Calculated properties

Si2GeC (space group P-4m2) was studied in vdW-DF-cx (remark: doubtful: it includes the strain energy of another functional's geometry), where its mixing energy relative to SiGe and SiC in the F-43m structure equals 405.0 meV/atom. Si4GeC3 (space group P-43m) was studied in optB88-vdW, where its mixing energy relative to SiGe and SiC in the F-43m structure equals 419.2 meV/atom.